DFT results

ScZrP2 (P63/mmc, #194); DFT-r2SCAN; ΔH_f: -1.60 eV/atom
LiTaRhIn (F-43m, #216), carriers: holes; PBEsol, with the gap widened to HSE06's; electronic part of the relative permittivity after widening the bandgap to that of HSE06: 19.0; static relative permittivity ε_r with the bandgap opened to match HSE06: 31.9
W2Mn3Si (P63/mmc, #194); DFT-r2SCAN; V/N: 12.7 Å³/atom
wurtzite boron arsenide; DFT-r2SCAN; net magnetic moment μ: 0.00 μ_B/atom